Crystal, Symmetry, Theory, Remark, Result
BaAcCrO4, I4mm, HSE06, -, sizes of the largest moments within atomic spheres (Cr) 2.43 μB
YAlSi, I41md, r2SCAN, -, states at the Fermi level per eV per atom of its element (Y 4d) 0.11; states at the Fermi level per eV per atom of its element (Al 3p) 0.038; states at the Fermi level per eV per atom of its element (Si 3p) 0.029
Mn2Zn6Ge, C2/m, r2SCAN, "metallic, and in good metals electrons carry most of the heat", bulk over shear modulus 1.85; longitudinal sound speed 4.49 km/s; transverse sound speed 2.52 km/s; mean sound speed 2.80 km/s; Debye temperature 344 K; minimum lattice thermal conductivity 0.90 W/(m K)
BaRe2O8·H2O, P-1, r2SCAN, -, hole mass (at 10° from a) 3.1 m_e; hole mass (at 11° from the normal to the ac plane) 15 m_e
BiZrSbO6, P-31c, r2SCAN with spin–orbit coupling, -, valence spin splitting 0.00 meV; valence spin splitting coefficient α 0.00 eV Å; conduction spin splitting 0.00 meV; conduction spin splitting coefficient α 0.00 eV Å
Ba3RhAu, P21/m, r2SCAN, -, states at Fermi level with spin-orbit coupling 0.80 per eV per atom
CuPSe3, P42/mnm, r2SCAN, -, mean Bader basin volume (Cu) 15.2 Å³; mean Bader basin volume (P) 15.7 Å³; mean Bader basin volume (Se) 30.8 Å³
Lu5Y11O24, P1, r2SCAN, -, mean electron effective mass 0.54 m_e
Y4GaPSe2, P2/m, r2SCAN, -, volume 24.3 Å³/atom
BaPtBiAs, Cmcm, r2SCAN+rVV10, -, quadrupole coupling size (Bi) 793 MHz; highest NQR line (Bi) 132 MHz; field gradient Vzz (As) -8.38 ×10²¹ V/m²; field gradient's asymmetry (As) 0.00; quadrupole coupling size (As) 63.0 MHz; highest NQR line (As) 31.5 MHz
Pd3Te8, R-3, HSE06, -, calculated band gap 0.00 eV
K4AgAuP2, C2/m, HSE06, -, calculated least direct gap 1.71 eV; calculated band gap with spin-orbit coupling 1.60 eV; calculated least direct gap with spin-orbit coupling 1.66 eV